Simulation summary

According to r2SCAN, amorphous Si83B17 oxynitride with 52% N (remark: a learned potential made the glass) has a static relative permittivity ε$_{r}$ of 6.05. At the r2SCAN level, SiAlO$_{x}$ glass (Si:Al = 91:9) (remark: a learned potential made the glass) shows a static relative permittivity ε$_{r}$ of 3.97.